Computed values

Formula  Case  Method  Remark  ε<sub>∞</sub> (mean)
Sm-doped tetragonal (P42/nmc) Hf<sub>0.5</sub>Zr<sub>0.5</sub>O<sub>2</sub> with Sm on 18.8% of cation sites and compensating vacancies on 4.69% of O sites  fully relaxed, single Hf<sub>13</sub>Zr<sub>13</sub>Sm<sub>6</sub>O<sub>61</sub> SQS  DFT-r2SCAN  not checked against measurements; the tetragonal cell is distorted, and is tetragonal only on average; nearer to cubic than to tetragonal  4.75
Pca2₁ ZrO<sub>2</sub> with 12.5% La on cation sites, compensated by vacancies on 3.12% of O sites  fully relaxed, single Zr<sub>28</sub>La<sub>4</sub>O<sub>62</sub> SQS  r2SCAN+rVV10  not checked against measurements; the polar phase is strongly distorted  4.94
Gd-doped tetragonal (P42/nmc) ZrO<sub>2</sub> with Gd on 6.25% of cation sites and compensating vacancies on 1.56% of O sites  Zr<sub>30</sub>Gd<sub>2</sub>O<sub>63</sub> SQS supercell, one configuration, matched to the polar phase's (001) plane at -2% biaxial strain, own lowest-energy orientation  DFT-PBEsol  not checked against measurements  5.53
tetragonal (P42/nmc) HfO<sub>2</sub> co-doped with Al on 6.25% and Ti on 3.12% of the cation sites, with compensating vacancies on 1.56% of the O sites  fully relaxed, single Hf<sub>29</sub>Al<sub>2</sub>TiO<sub>63</sub> SQS  DFT-PBEsol  not checked against measurements; the tetragonal cell is distorted, and is tetragonal only on average  5.06
P21/c ZrO<sub>2</sub> with 6.25% of the cations replaced by Fe, charge-balanced by O vacancies at 1.56% site concentration  fully relaxed, single Zr<sub>30</sub>Fe<sub>2</sub>O<sub>63</sub> SQS  DFT-PBEsol  not checked against measurements  5.44
tetragonal P42/nmc ZrO<sub>2</sub> with Ce substituting 9.38% of the cations  fully relaxed, single Zr<sub>29</sub>Ce<sub>3</sub>O<sub>64</sub> SQS  r2SCAN+rVV10  not checked against measurements  5.30
tetragonal (P42/nmc) HfO2 with Gd on 6.25% of the cation sites and compensating vacancies on 1.56% of the O sites  clamped to the polar phase's (111) plane at -1% biaxial strain, in its own lowest orientation, one quasi-random Hf30Gd2O63 cell  DFT-PBEsol  not checked against measurements; the tetragonal cell is distorted, and is tetragonal only on average  5.09
monoclinic (P21/c) Hf0.5Zr0.5O2 with Co on 3.12% of the cation sites and compensating vacancies on 1.56% of the O sites  stress-free, one quasi-random Zr16Hf15CoO63 cell  DFT-r2SCAN  not checked against measurements  4.69
P21/c ZrO<sub>2</sub> with 3.12% of the cations replaced by Be, charge-balanced by O vacancies at 1.56% site concentration  fully relaxed, single Zr<sub>31</sub>BeO<sub>63</sub> SQS  DFT-PBEsol  not checked against measurements  5.21
Eu-doped tetragonal (P42/nmc) Hf<sub>0.5</sub>Zr<sub>0.5</sub>O<sub>2</sub> with Eu on 6.25% of cation sites and compensating vacancies on 1.56% of O sites  fully relaxed, single Hf<sub>15</sub>Zr<sub>15</sub>Eu<sub>2</sub>O<sub>63</sub> SQS  DFT-HSE06  not checked against measurements; the tetragonal cell is distorted, and is tetragonal only on average  4.53
tetragonal (P42/nmc) ZrO2 with Gd on 12.5% of the cation sites and Nb on 12.5% of the cation sites  stress-free, one quasi-random Zr24Gd4Nb4O64 cell  DFT (LDA)  not checked against measurements  5.60
P21/c monoclinic HfO<sub>2</sub> with 12.5% Gd and 6.25% Ge cation-site substitution and 3.12% compensating O-site vacancies  fully relaxed, single Hf<sub>26</sub>Gd<sub>4</sub>Ge<sub>2</sub>O<sub>62</sub> SQS  DFT-HSE06  not checked against measurements; a more distorted form of the stress-free monoclinic phase is lower  4.14